We ran r²SCAN on an O atom (bonded to 2 Ga and 1 Zn; 2.81 Å from the defect) at interstitial H (charge -1; as H on metal; nearest metals Zn at 1.6 Å, Ga at 1.9 Å, Ga at 3.0 Å, Ga at 3.1 Å and Ga at 3.2 Å) in a-In–Ga–Zn–O with cation ratio In:Ga:Zn = 1:2:1 (remark: not checked against measurements; a learned potential made the glass; usually not the lowest form at this charge; without the cell's charged background, about 0.2 eV higher per unit of positive charge; with the core hole its sign may differ) and found that its initial-state oxygen 1s core-electron binding energy minus its mean value in the film without defects is 0.01 eV and its initial-state oxygen 1s core-electron binding energy minus that of the same atom without the defect is -0.09 eV.
When an O atom (bonded to 2 In and 1 Zn; 3.46 Å from the defect) at interstitial H (charge -1; as a hydroxyl; nearest metals Zn at 2.5 Å, Zn at 2.5 Å, Zn at 2.5 Å, Zn at 2.6 Å and Zn at 3.1 Å) in amorphous In-Zn mixed oxide with a molar In-to-Zn ratio of 1:5 is calculated with r²SCAN (remark: not checked against measurements; a learned potential made the glass; it may ionize in a larger cell; metals trap two of the electrons, and in HSE06 such forms are almost never as stable as charge +1; without the cell's charged background, about 0.2 eV higher per unit of positive charge; with the core hole its sign may differ), the initial-state oxygen 1s core-electron binding energy minus its mean value in the film without defects is -0.35 eV and the initial-state oxygen 1s core-electron binding energy minus that of the same atom without the defect is -0.08 eV.
We ran r²SCAN on an O atom (bonded to 3 In; 2.84 Å from the defect) at interstitial H (charge -1; as H on metal; nearest metals In at 1.8 Å, In at 2.0 Å, In at 3.1 Å, In at 3.2 Å and In at 3.2 Å) in amorphous form of In2O3 (remark: not checked against measurements; a learned potential made the glass; usually not the lowest form at this charge; without the cell's charged background, about 0.2 eV higher per unit of positive charge; with the core hole its sign may differ) and found that its initial-state oxygen 1s core-electron binding energy minus its mean value in the film without defects is -0.14 eV and its initial-state oxygen 1s core-electron binding energy minus that of the same atom without the defect is -0.06 eV.
We ran r²SCAN on an O atom (neighbours Ga at 1.85 Å (which has 4 O), Zn at 1.90 Å (4 O), Zn at 1.91 Å (4 O)) in a-In–Ga–Zn–O with cation ratio In:Ga:Zn = 1:3:2 (defect-free, quenched sample 6) (remark: not checked against measurements; a learned potential made the glass) and found that its initial-state oxygen 1s core-electron binding energy minus its mean value in the film without defects is 0.29 eV.
We ran r²SCAN on an O atom (neighbours In at 2.18 Å (which has 5 O), In at 2.26 Å (6 O), In at 2.28 Å (6 O), In at 2.32 Å (5 O); 2.53 Å from the defect) at an O vacancy (charge +2; the missing O was bonded to 4 In; nearest metals In at 2.3 Å, In at 2.4 Å, In at 2.6 Å, In at 2.7 Å and Ga at 3.3 Å) in amorphous In-Ga-Zn oxide (In:Ga:Zn = 3:2:1) (remark: not checked against measurements; a learned potential made the glass; the structure isn't a minimum in HSE06; without the cell's charged background, about 0.2 eV higher per unit of positive charge; with the core hole its sign may differ) and found that its initial-state oxygen 1s core-electron binding energy minus its mean value in the film without defects is 0.17 eV and its initial-state oxygen 1s core-electron binding energy minus that of the same atom without the defect is 0.41 eV.
We ran r²SCAN on an O atom (bonded to 2 In and 2 Ga; 3.79 Å from the defect) at an O vacancy (charge +2; the missing O was bonded to 1 In and 2 Ga; nearest metals Ga at 2.1 Å, In at 2.2 Å, Ga at 2.6 Å, Ga at 2.8 Å and In at 3.6 Å) in amorphous In-Ga oxide (In:Ga = 2:1) (remark: not checked against measurements; a learned potential made the glass; includes a lasting rearrangement of the glass; without the cell's charged background, about 0.2 eV higher per unit of positive charge; with the core hole its sign may differ) and found that its initial-state oxygen 1s core-electron binding energy minus its mean value in the film without defects is -0.07 eV and its initial-state oxygen 1s core-electron binding energy minus that of the same atom without the defect is 0.09 eV.
When an O atom (bonded to 1 In, 1 Ga and 1 Zn; 2.71 Å from the defect) at interstitial H (charge +1; as a hydroxyl; nearest metals Zn at 2.3 Å, Ga at 2.5 Å, Zn at 2.5 Å, In at 2.7 Å and Ga at 2.9 Å) in a-In–Ga–Zn–O with cation ratio In:Ga:Zn = 2:1:2 is calculated with r²SCAN (remark: not checked against measurements; a learned potential made the glass; without the cell's charged background, about 0.2 eV higher per unit of positive charge; with the core hole its sign may differ), the initial-state oxygen 1s core-electron binding energy minus its mean value in the film without defects is -0.40 eV and the initial-state oxygen 1s core-electron binding energy minus that of the same atom without the defect is -0.19 eV.
We ran r²SCAN on an O atom (bonded to 4 In; 3.68 Å from the defect) at an O vacancy (charge 0; the missing O was bonded to 3 In; nearest metals In at 1.6 Å, In at 2.0 Å, In at 2.4 Å, Zn at 3.1 Å and In at 3.5 Å) in amorphous In-Zn mixed oxide with a molar In-to-Zn ratio of 2:1 (remark: not checked against measurements; a learned potential made the glass; with the core hole its sign may differ) and found that its initial-state oxygen 1s core-electron binding energy minus its mean value in the film without defects is 0.46 eV and its initial-state oxygen 1s core-electron binding energy minus that of the same atom without the defect is 0.16 eV.
We ran r²SCAN on an O atom (neighbours Zn at 1.87 Å (which has 3 O), Zn at 2.01 Å (4 O), Zn at 2.03 Å (3 O), Zn at 2.03 Å (5 O); 2.61 Å from the defect) at an O vacancy holding one H (charge +1; as H on metal; the missing O was bonded to 4 Zn; nearest metals Zn at 1.7 Å, Zn at 1.9 Å, Zn at 2.1 Å, Zn at 2.4 Å and Zn at 3.4 Å) in amorphous Ga-Zn mixed oxide with a molar Ga-to-Zn ratio of 1:2 (remark: not checked against measurements; a learned potential made the glass; without the cell's charged background, about 0.2 eV higher per unit of positive charge; with the core hole its sign may differ) and found that its initial-state oxygen 1s core-electron binding energy minus its mean value in the film without defects is 0.57 eV and its initial-state oxygen 1s core-electron binding energy minus that of the same atom without the defect is 0.47 eV.
We ran r²SCAN on an O atom (bonded to 3 Ga; 3.32 Å from the defect) at an O vacancy (charge 0; the missing O was bonded to 2 Ga and 1 Zn; nearest metals Zn at 1.6 Å, Ga at 1.7 Å, Ga at 1.7 Å, Ga at 3.2 Å and Ga at 3.7 Å) in amorphous Ga-Zn mixed oxide with a molar Ga-to-Zn ratio of 5:1 (remark: not checked against measurements; a learned potential made the glass; with the core hole its sign may differ) and found that its initial-state oxygen 1s core-electron binding energy minus its mean value in the film without defects is 0.33 eV and its initial-state oxygen 1s core-electron binding energy minus that of the same atom without the defect is 0.04 eV.
We ran r²SCAN on an O atom (bonded to 2 Ga and 1 Zn; 3.20 Å from the defect) at an O vacancy holding one H (charge -1; as H on metal; the missing O was bonded to 1 In, 1 Ga and 1 Zn; nearest metals Ga at 1.7 Å, In at 2.0 Å, Zn at 2.2 Å, Ga at 3.2 Å and Ga at 3.7 Å) in a-In–Ga–Zn–O with cation ratio In:Ga:Zn = 1:4:1 (remark: not checked against measurements; a learned potential made the glass; metals trap two of the electrons, and in HSE06 such forms are almost never as stable as charge +1; without the cell's charged background, about 0.2 eV higher per unit of positive charge; with the core hole its sign may differ) and found that its initial-state oxygen 1s core-electron binding energy minus its mean value in the film without defects is -0.12 eV and its initial-state oxygen 1s core-electron binding energy minus that of the same atom without the defect is 0.18 eV.
We ran r²SCAN on an O atom (bonded to 3 Ga; 3.28 Å from the defect) at an O vacancy (charge +2; the missing O was bonded to 3 Ga; nearest metals Ga at 2.0 Å, Ga at 2.5 Å, Ga at 3.1 Å, Ga at 3.5 Å and Ga at 3.5 Å) in amorphous Ga-Zn mixed oxide with a molar Ga-to-Zn ratio of 2:1 (remark: not checked against measurements; a learned potential made the glass; without the cell's charged background, about 0.2 eV higher per unit of positive charge; with the core hole its sign may differ) and found that its initial-state oxygen 1s core-electron binding energy minus its mean value in the film without defects is -0.15 eV and its initial-state oxygen 1s core-electron binding energy minus that of the same atom without the defect is -0.14 eV.
When an O atom (bonded to 1 In and 2 Ga; 2.93 Å from the defect) at an O vacancy (charge 0; the missing O was bonded to 1 In and 2 Ga; nearest metals Ga at 1.2 Å, In at 2.2 Å, Ga at 2.6 Å, Ga at 2.8 Å and Ga at 3.5 Å) in amorphous In-Ga mixed oxide with a molar In-to-Ga ratio of 1:2 is calculated with r²SCAN (remark: not checked against measurements; a learned potential made the glass; with the core hole its sign may differ), the initial-state oxygen 1s core-electron binding energy minus its mean value in the film without defects is 0.09 eV and the initial-state oxygen 1s core-electron binding energy minus that of the same atom without the defect is -0.23 eV.
When an O atom (bonded to 1 In and 2 Ga; 3.96 Å from the defect) at an O vacancy (charge 0; the missing O was bonded to 2 In and 1 Ga; nearest metals In at 1.6 Å, Ga at 1.7 Å, In at 2.2 Å, In at 3.1 Å and Zn at 3.5 Å) in a-In–Ga–Zn–O with cation ratio In:Ga:Zn = 3:1:1 is calculated with r²SCAN (remark: not checked against measurements; a learned potential made the glass; with the core hole its sign may differ), the initial-state oxygen 1s core-electron binding energy minus its mean value in the film without defects is 0.76 eV and the initial-state oxygen 1s core-electron binding energy minus that of the same atom without the defect is -0.01 eV.
When an O atom (bonded to 1 In and 2 Ga; to 1 In and 3 Ga without the defect; 3.17 Å from the defect) at an O vacancy holding one H (charge -1; as H on metal; the missing O was bonded to 1 In, 1 Ga and 1 Zn; nearest metals In at 1.8 Å, Zn at 2.1 Å, Ga at 2.3 Å, In at 3.2 Å and In at 3.3 Å) in amorphous In-Ga-Zn oxide (In:Ga:Zn = 2:3:1) is calculated with r²SCAN (remark: not checked against measurements; a learned potential made the glass; it may ionize in a larger cell; metals trap two of the electrons, and in HSE06 such forms are almost never as stable as charge +1; includes a lasting rearrangement of the glass; without the cell's charged background, about 0.2 eV higher per unit of positive charge; with the core hole its sign may differ), the initial-state oxygen 1s core-electron binding energy minus its mean value in the film without defects is 0.18 eV and the initial-state oxygen 1s core-electron binding energy minus that of the same atom without the defect is -0.31 eV.
We ran r²SCAN on an O atom (bonded to 1 Ga and 3 Zn; 2.73 Å from the defect) at an O vacancy (charge +2; the missing O was bonded to 1 Ga and 2 Zn; nearest metals Ga at 2.4 Å, Zn at 2.7 Å, Zn at 2.7 Å, Zn at 2.7 Å and Zn at 2.8 Å) in amorphous Ga-Zn mixed oxide with a molar Ga-to-Zn ratio of 1:5 (remark: not checked against measurements; a learned potential made the glass; without the cell's charged background, about 0.2 eV higher per unit of positive charge; with the core hole its sign may differ) and found that its initial-state oxygen 1s core-electron binding energy minus its mean value in the film without defects is 0.11 eV and its initial-state oxygen 1s core-electron binding energy minus that of the same atom without the defect is 0.28 eV.
When an O atom (bonded to 4 In; 2.95 Å from the defect) at an O vacancy holding one H (charge +1; as H on metal; the missing O was bonded to 2 In and 1 Zn; nearest metals Zn at 1.9 Å, In at 2.2 Å, In at 2.5 Å, Zn at 3.2 Å and In at 3.2 Å) in amorphous In-Zn oxide (In:Zn = 5:1) is calculated with r²SCAN (remark: not checked against measurements; a learned potential made the glass; without the cell's charged background, about 0.2 eV higher per unit of positive charge; with the core hole its sign may differ), the initial-state oxygen 1s core-electron binding energy minus its mean value in the film without defects is 0.23 eV and the initial-state oxygen 1s core-electron binding energy minus that of the same atom without the defect is 0.06 eV.
When an O atom (bonded to 2 In and 2 Zn; 2.85 Å from the defect) (the higher in shift of 2 such) at an O vacancy with two H 4.1 and 4.2 Å away (charge 0; as two H on metals; the missing O was bonded to 4 In; the metals nearest to the vacant site are In at 2.3 Å, In at 2.6 Å, In at 2.6 Å, In at 2.8 Å and Zn at 3.0 Å) in amorphous In-Zn mixed oxide with a molar In-to-Zn ratio of 1:2 is calculated with r²SCAN (remark: not checked against measurements; a learned potential made the glass; with the core hole its sign may differ), the initial-state oxygen 1s core-electron binding energy minus its mean value in the film without defects is 0.28 eV and the initial-state oxygen 1s core-electron binding energy minus that of the same atom without the defect is -0.08 eV.
We ran r²SCAN on an O atom (bonded to 1 In and 2 Ga; 3.00 Å from the defect) at an O vacancy (charge +2; the missing O was bonded to 1 In, 2 Ga and 1 Zn; nearest metals In at 1.9 Å, Ga at 2.2 Å, Zn at 2.2 Å, Ga at 2.3 Å and Zn at 2.9 Å) in a-In–Ga–Zn–O with cation ratio In:Ga:Zn = 2:1:1 (remark: not checked against measurements; a learned potential made the glass; without the cell's charged background, about 0.2 eV higher per unit of positive charge; with the core hole its sign may differ) and found that its initial-state oxygen 1s core-electron binding energy minus its mean value in the film without defects is 0.35 eV and its initial-state oxygen 1s core-electron binding energy minus that of the same atom without the defect is 0.11 eV.
When an O atom (bonded to 2 In and 1 Zn; to 2 In and 2 Zn without the defect; 2.79 Å from the defect) at an O vacancy with one H 4.0 Å away (charge -1; as H on metal; the missing O was bonded to 2 In and 2 Zn; the metals nearest to the vacant site are In at 1.3 Å, In at 1.7 Å, In at 2.8 Å, Zn at 3.8 Å and Ga at 3.8 Å) in a-In–Ga–Zn–O with cation ratio In:Ga:Zn = 3:1:2 is calculated with r²SCAN (remark: not checked against measurements; a learned potential made the glass; metals trap two of the electrons, and in HSE06 such forms are almost never as stable as charge +1; without the cell's charged background, about 0.2 eV higher per unit of positive charge; with the core hole its sign may differ), the initial-state oxygen 1s core-electron binding energy minus its mean value in the film without defects is -0.67 eV and the initial-state oxygen 1s core-electron binding energy minus that of the same atom without the defect is -0.55 eV.
When an O atom (bonded to 4 In; 3.13 Å from the defect) at an O vacancy holding one H (charge +1; as H on metal; the missing O was bonded to 3 In and 1 Ga; nearest metals In at 2.0 Å, In at 2.4 Å, Ga at 2.5 Å, In at 2.6 Å and In at 2.8 Å) in amorphous In-Ga mixed oxide with a molar In-to-Ga ratio of 3:1 is calculated with r²SCAN (remark: not checked against measurements; a learned potential made the glass; includes a lasting rearrangement of the glass; without the cell's charged background, about 0.2 eV higher per unit of positive charge; with the core hole its sign may differ), the initial-state oxygen 1s core-electron binding energy minus its mean value in the film without defects is 0.30 eV and the initial-state oxygen 1s core-electron binding energy minus that of the same atom without the defect is -0.05 eV.
We ran r²SCAN on an O atom (bonded to 3 In and 1 Ga; 2.80 Å from the defect) at an O vacancy with one H 3.3 Å away (charge -1; as H on metal; the missing O was bonded to 2 Ga and 1 Zn; the metals nearest to the vacant site are Ga at 1.6 Å, In at 2.0 Å, Ga at 2.2 Å, Zn at 3.3 Å and In at 3.7 Å) in a-In–Ga–Zn–O with cation ratio In:Ga:Zn = 10:1:1 (remark: not checked against measurements; a learned potential made the glass; it may ionize in a larger cell; metals trap two of the electrons, and in HSE06 such forms are almost never as stable as charge +1; includes a lasting rearrangement of the glass; without the cell's charged background, about 0.2 eV higher per unit of positive charge; with the core hole its sign may differ) and found that its initial-state oxygen 1s core-electron binding energy minus its mean value in the film without defects is 0.19 eV and its initial-state oxygen 1s core-electron binding energy minus that of the same atom without the defect is -0.19 eV.
We ran r²SCAN on an O atom (bonded to 3 Ga; 3.90 Å from the defect) at an O vacancy (charge +2; the missing O was bonded to 3 Ga; nearest metals Ga at 1.6 Å, Ga at 2.0 Å, Ga at 2.1 Å, Ga at 3.6 Å and Ga at 3.6 Å) in amorphous Ga2O3 (remark: not checked against measurements; a learned potential made the glass; includes a lasting rearrangement of the glass; without the cell's charged background, about 0.2 eV higher per unit of positive charge; with the core hole its sign may differ) and found that its initial-state oxygen 1s core-electron binding energy minus its mean value in the film without defects is -0.22 eV and its initial-state oxygen 1s core-electron binding energy minus that of the same atom without the defect is 0.25 eV.
We ran r²SCAN on an O atom (neighbours Zn at 1.95 Å (which has 4 O), Zn at 1.97 Å (4 O), In at 2.09 Å (6 O), In at 2.47 Å (5 O); 2.95 Å from the defect) at an O vacancy holding one H (charge +1; as H on metal; the missing O was bonded to 1 In and 2 Zn; nearest metals Zn at 1.7 Å, Zn at 1.9 Å, In at 2.2 Å, Zn at 3.3 Å and Zn at 3.5 Å) in amorphous In-Zn oxide (In:Zn = 1:1) (remark: not checked against measurements; a learned potential made the glass; without the cell's charged background, about 0.2 eV higher per unit of positive charge; with the core hole its sign may differ) and found that its initial-state oxygen 1s core-electron binding energy minus its mean value in the film without defects is 0.15 eV and its initial-state oxygen 1s core-electron binding energy minus that of the same atom without the defect is 0.54 eV.